Calculated properties

| Formula | Space group | System | Method | Remark | Result |
|---|---|---|---|---|---|
| gas-phase reaction Al(CH2CHCH2)(CH3)2 → Al(CH3) + CH3CH2CHCH2 | - | - | ωB97M-V//PBE0-D3(BJ) | this method missed its lab check on main-group barriers | transition-state enthalpy relative to reactants at 298 K, one step 246.4 kJ mol⁻¹ |
| Cu in place of one Pt atom 4.6 Å below the Pt(111) surface | - | - | BEEF-vdW on rescaled rev-vdW-DF2 geometries | the same calculation in rev-vdW-DF2 missed its lab check on pure metals | substitutional formation energy E_form (Cu supplied by solid copper, Pt removed to solid platinum) -0.49 eV |
| MgO with a hydroxylated (111) face carrying bridging OH at an areal density of 13.1 nm⁻² | - | - | r2SCAN ΔSCF on r2SCAN+rVV10 geometries | - | vacuum-referenced O 1s XPS binding energy of the interior component at a depth of roughly 3 Å (calibrated to a single measured peak) 532.23 eV |
| non-crystalline SiO₂ | - | one NO molecule, at the migration bottleneck of one glass model, inside a ring with 9 Si and 9 O members, centred 2.7 Å from the nearest atom before gas insertion, tightest contact 2.57 Å from guest N to host O | PBE0-D3(BJ) on r2SCAN+rVV10 geometries | not checked against measurements; a learned potential made the glass; the search can miss sites where the gas takes an electron or reacts | ETS − E_gas for permeation (TS: highest point of the easiest path through the glass, gas: free-gas reference state) 0.00 eV; Ea for diffusion (highest transition state on the easiest route through the glass vs. the most stable site) 0.23 eV |
| amorphous Al2O3 with 7.2 OH per nm² | - | reaction [C3H4F3S]* + MoO2Cl2 → Cl* + [C3H4F3S]MoO2Cl at a full inhibitor layer of CF3C2H4SH (bound by CF3C2H4SH + OH* → C3H4SF3* + H2O; 2.7 per nm²), less one molecule per cell,, 1.11 nm² cell | r2SCAN+rVV10 | not checked against measurements; an unconfirmed saddle; one patch of a glass that a learned potential made; other bonds change too; the slab has a lower form | energy of the transition state with respect to the separated reactants -1.03 eV; Ea from the adsorbed state 0.36 eV |
| homogeneous gas reaction in which Ir(CH₂CHCH₂)(CO)₃ and SiH₂Cl₂ swap ligands to yield IrCl(CO)₃ and SiH₂ClCH₂CHCH₂ | - | - | transition-state theory with Eckart tunneling on ωB97M-V//ωB97X-D3(BJ) | not checked against measurements; part of the path wasn't followed, so the barrier may be higher | log10 of the reaction efficiency k/k_coll at 100 °C in the high-pressure limit -20.9; log10 of the reaction efficiency k/k_coll at 200 °C in the high-pressure limit -17.7; log10 of the reaction efficiency k/k_coll at 300 °C in the high-pressure limit -15.7; log10 of the reaction efficiency k/k_coll at 400 °C in the high-pressure limit -14.2 |
| aluminum nitride AlN | F-43m, no. 216 | Se_N at the (111) intrinsic stacking fault, q = +1 | r2SCAN (VASP) | - | Bader charge of Se at the site nearest the fault plane -1.6 e; minimum Se–Al separation for the site nearest the fault plane 2.270 Å; distance of the Se atom from its nominal position when occupying the site nearest the fault plane 0.03 Å; Bader charge of Se far from the fault -1.6 e; smallest selenium–aluminum separation well away from the fault 2.267 Å; off-site shift Δr(Se) at a site remote from the fault 0.02 Å |
| wet-etch step in which aqueous H₂O₂ breaks the Al-O bond of the Al₂O₃ cluster model Al(OH)₂(H₂O)-OAl(OH)₂(H₂O) while keeping its own O-O bond | - | with 3 extra explicit water molecules and 1 M etchant, route where the new group first attaches to the metal | ωB97M-V/SMD//B3LYP-D4 | this method missed its lab check; the metal has fewer neighbors than in many solids, so may react far more easily than its film; the metal may hold too few waters; ωB97M-V's barriers on metals are below measured ones; forms with a further bridge, which can be much lower, were left out | gas-phase ΔEel part of the activation Gibbs energy at 25 °C 78.0 kJ mol⁻¹; implicit solvation term in ΔG‡ (25 °C) -29.7 kJ mol⁻¹; ZPE contribution to ΔG‡ at 25 °C 1.4 kJ mol⁻¹; thermal enthalpy contribution to ΔG‡ at 25 °C -5.9 kJ mol⁻¹; contribution of the entropy of activation to ΔG‡ at 25 °C (−TΔS‡) 12.1 kJ mol⁻¹ |
| amorphous indium gallium zinc oxide with an atomic ratio of In:Ga:Zn = 1:3:2 | - | In atom (neighbours O at 2.10, 2.17, 2.23, 2.25, 2.33 and 2.33 Å; nearest metal Zn at 3.27 Å; 5.01 Å from the defect) at an O vacancy (charge +1; the missing O was bonded to 2 Ga and 1 Zn; nearest metals Ga at 1.7 Å, Ga at 1.7 Å, Zn at 2.6 Å, Ga at 3.3 Å and Zn at 3.5 Å) | HSE06 on r2SCAN geometries | a learned potential made the glass; this form is never the stable one in HSE06 | s-orbital spin population in the atom's PAW sphere 0.003 electrons; p component of the local spin magnetization in the PAW sphere 0.002 electrons; d-orbital spin population in the atom's PAW sphere 0.001 electrons |
| gaseous CoI2 | - | name: cobalt diiodide | ωB97M-V//ωB97X-D3(BJ) | a ground state's spin is unsure | positive-ion energy change on relaxing from the neutral's geometry 0.00 eV |
| Os2Al3 | I4/mmm | - | DFT (PBEsol) | not checked against measurements; uses lower magnetic states in which it wasn't relaxed | Schottky formation energy per f.u. (isolated vacancies) 10.80 eV; formation energy of a well-separated antisite pair 2.72 eV; formation energy of an Os Frenkel pair (isolated vacancy and interstitial) 8.72 eV; formation energy of an Al Frenkel pair (isolated vacancy and interstitial) 7.50 eV |
| hafnium zirconium oxide HfZrO₄ | Pc, no. 7 | defect pair of a fluorine atom occupying an oxygen lattice site and a vacancy on the hafnium sublattice, polar orthorhombic phase, Hf and Zr in alternate (001) planes, charge -3, on the O site with 2 Hf at 2.04 to 2.13 Å and 1 Zr at 2.17 Å, atom: F with 1 Hf at 2.14 Å, 1 Zr at 2.16 Å and 3 O at 2.46 to 2.76 Å, part of the defect | r2SCAN ΔSCF | such values missed their lab check, which had only other elements | F 1s core-level shift with respect to F_O in the +1 charge state -1.82 eV; initial-state F 1s binding-energy shift with respect to the F_O defect with charge +1 -1.77 eV; final-state screening term in ΔEB(F 1s) relative to F_O(q = +1) -0.05 eV |
| amorphous InGaZnO₄ generated with a cooling rate of 270 K/ps | - | O atom (of a hydroxyl; neighbours Ga at 1.94 Å (which has 5 O), Zn at 2.05 Å (5 O); H at 0.967 Å; 0.97 Å from the defect) at interstitial H (charge -1; as a hydroxyl; nearest metals Zn at 2.4 Å, Ga at 2.4 Å, Ga at 2.8 Å, Ga at 3.4 Å and Ga at 3.6 Å) | r2SCAN ΔSCF | a learned potential made the glass; metals trap two of the electrons, and in HSE06 such forms are almost never as stable as charge +1; includes a lasting rearrangement of the glass; without the cell's charged background, about 0.2 eV higher per unit of positive charge | ΔBE(O 1s) relative to the O mean in the defect-free film 0.99 eV |
| h-BN | P6₃/mmc, no. 194 | tin atom occupying a boron lattice site | r2SCAN+rVV10 with HSE06 band edges | the host's gap may be too narrow; this method missed its lab check | donor level (1+/0) above Ev 2.23 eV; donor level (1+/0) below Ec 3.29 eV; acceptor level (0/1-) above Ev 2.72 eV; acceptor level (0/1-) below Ec 2.79 eV |
| hydroxylated wurtzite ZnO(0001) (5.6 bridging OH/nm²) with 5.5 OH/nm² exchanged for F | - | 1.08 nm² supercell | rev-vdW-DF2//r2SCAN+rVV10 | the polar slab has an unscreened field | vacuum level offset between the modified and unmodified surfaces (modified minus unmodified), referenced to the bulk-like region of the slab 2.54 eV |
| second intermediate in the aqueous cleavage of the Si-O bond of Si(OH)3-OSi(OH)3 (a cluster model of SiO2) by acid hydrolysis with H3O⁺ | - | 4 further explicit waters, etchant at 1 mol/L, associative path; at this point: adduct | B3LYP-D4/C-PCM | - | Si-O bond distance (bond to the leaving group) 1.881 Å |